Computed values

Task: estimate the time-dependent LDA result for Al$_{2}$PtSr in Cmcm, #63.
Answer: main peak position of the TDDFT energy-loss function 14.0 eV

Task: estimate the time-dependent LDA result for TlSe-type TlS.
Answer: main peak position of the TDDFT energy-loss function 15.6 eV

Q: What does time-dependent LDA give for PaCl$_{4}$ in I4$_{1}$/amd, #141?
A: The main peak position of the TDDFT energy-loss function is 24.7 eV.

Task: estimate the time-dependent LDA result for BeBa$_{2}$Cl$_{6}$ in Fm$\bar{3}$m, #225.
Answer: main peak position of the TDDFT energy-loss function 24.5 eV